DFT results

Tm2Au2In (P4/mbm, No. 127) was studied in r²SCAN, where its width of hyperbolic range equals 0.00 eV and its mean interband ε2 from 800 to 2500 nm equals 40.